Calculated properties

We ran HSE06 on r²SCAN geometries on an O atom (bonded to 1 In and 2 Ga; 3.46 Å from the defect) at interstitial H (charge +1; as a hydroxyl; nearest metals Ga at 2.3 Å, Ga at 2.5 Å, In at 3.2 Å, Ga at 3.4 Å and In at 3.5 Å) in amorphous phase of InGaZnO4 (270 K/ps quench) (remark: such values missed their lab check; a learned potential made the glass; includes a lasting rearrangement of the glass) and found that its NQCC C_Q for ¹⁷O is 5.70 MHz.